Task: estimate the rev-vdW-DF2 result for Nb4 cluster adsorbed on monolayer MoSe₂ (lowest-energy structure found, unreacted with the surface) (remark: the same calculation in r2SCAN+rVV10 missed its lab check).
Answer: energy gain per atom on clustering of isolated adatoms (positive if clustering is favorable) 2.17 eV and energy per atom above the bulk-metal reference 2.73 eV

Q: What does rev-vdW-DF2 give for Fe_n (n = 6) on bare rutile-phase TiO₂(110) (lowest-energy structure found, unreacted with the surface) (remark: the same calculation in r2SCAN+rVV10 missed its lab check; depends on the slab's thickness)?
A: The energy gain per atom on clustering of isolated adatoms (positive if clustering is favorable) is 0.62 eV, the E_detach (one atom to an isolated adatom) is 1.19 eV, the energy per atom above the bulk-metal reference is 1.52 eV, the energy released per atom on forming the adsorbed cluster from free gas-phase atoms (positive if exothermic) is 3.51 eV, the binding energy relative to separate adsorbed clusters of 4 and 2 atoms (positive if bound) is 1.66 eV and the binding energy relative to separate adsorbed clusters of 3 and 3 atoms (positive if bound) is 1.78 eV.

Task: estimate the rev-vdW-DF2 result for Co_2 supported on Si(100)(2×1)-Cl, two Cl per dimer (one on each dimer atom) (energetically lowest form found, including reactive binding to the surface) (remark: the same calculation in r2SCAN+rVV10 missed its lab check; an atom lies within the surface; the lowest form lies wholly beneath the top layer; it reacts with the surface, and a lower structure may well be missing).
Answer: energy gain per atom on clustering of isolated adatoms (positive if clustering is favorable) 0.13 eV, energy per atom above the bulk-metal reference 1.01 eV and energy released per atom on forming the adsorbed cluster from free gas-phase atoms (positive if exothermic) 4.16 eV

Task: estimate the rev-vdW-DF2 result for a 6-atom Sn cluster on 4H-SiC(0001), with one H on each top Si atom (lowest form found, unreacted with the surface) (remark: the same calculation in r2SCAN+rVV10 missed its lab check).
Answer: energy gain per atom on clustering of isolated adatoms (positive if clustering is favorable) 2.24 eV, E_detach (one atom to an isolated adatom) 3.04 eV, binding energy relative to separate adsorbed clusters of 4 and 2 atoms (positive if bound) 3.71 eV and binding energy relative to separate adsorbed clusters of 3 and 3 atoms (positive if bound) 4.41 eV

Task: estimate the r2SCAN+rVV10 result for a 3-atom Rh cluster on α-cristobalite SiO2(101) with 4.9 NH2 per nm² (lowest form found, unreacted with the surface) (remark: this method missed its lab check; rests on an intact structure that is metastable against reacting with the surface; the surface is metastable, as it has a lower form).
Answer: energy gain per atom on clustering of isolated adatoms (positive if clustering is favorable) 0.52 eV, energy per atom above the bulk-metal reference 3.04 eV and energy released per atom on forming the adsorbed cluster from free gas-phase atoms (positive if exothermic) 2.75 eV

Q: What does r2SCAN+rVV10 give for 6-atom palladium cluster on the (111) surface of aluminum (lowest-energy structure found, unreacted with the surface) (remark: this method missed its lab check; a larger cell may hold a lower, longer shape; rests on an intact structure that is metastable against reacting with the surface)?
A: The energy gain per atom on clustering of isolated adatoms (positive if clustering is favorable) is 0.24 eV, the E_detach (one atom to an isolated adatom) is 0.36 eV, the energy released per atom on forming the adsorbed cluster from free gas-phase atoms (positive if exothermic) is 4.83 eV, the binding energy relative to separate adsorbed clusters of 4 and 2 atoms (positive if bound) is 0.51 eV and the binding energy relative to separate adsorbed clusters of 3 and 3 atoms (positive if bound) is 0.51 eV.

Q: What does HSE06+D3(BJ)//r2SCAN+rVV10 give for 6-atom Mg cluster on clean Ge(100), p(2×2) asymmetric-dimer reconstruction (lowest-energy structure found, unreacted with the surface) (remark: the same calculation in r2SCAN+rVV10 missed its lab check; an atom lies within the surface; a larger cell may hold a lower, longer shape; rests on an intact structure that is metastable against reacting with the surface; the flat form isn't level)?
A: The energy gain per atom on clustering of isolated adatoms (positive if clustering is favorable) is 0.27 eV, the energy released per atom on forming the adsorbed cluster from free gas-phase atoms (positive if exothermic) is 2.03 eV and the binding energy relative to separate adsorbed clusters of 4 and 2 atoms (positive if bound) is 0.63 eV.

Task: estimate the RPBE result for Co_3 cluster on the clean distorted cubic TaN(100) surface (lowest-energy structure found, unreacted with the surface) (remark: the same calculation in r2SCAN+rVV10 missed its lab check; the intact adatom is only metastable; a soft, vacancy-free slab, unlike the real crystal).
Answer: energy gain per atom on clustering of isolated adatoms (positive if clustering is favorable) 0.48 eV and E_detach (one atom to an isolated adatom) 0.79 eV

Q: What does r2SCAN+rVV10 give for Al_5 on clean C54 TiSi₂(001) (lowest-energy structure found, unreacted with the surface) (remark: this method missed its lab check; rests on an intact structure that is metastable against reacting with the surface; the thin slab distorts; the surface is metastable, as it has a lower form)?
A: The energy gain per atom on clustering of isolated adatoms (positive if clustering is favorable) is 0.42 eV and the E_detach (one atom to an isolated adatom) is 0.45 eV.